Simulation summary

Crystal, Space group, Method, ΔEf [eV atom⁻¹]
Sn2H2Cl4, P21/c, r²SCAN+rVV10, -0.68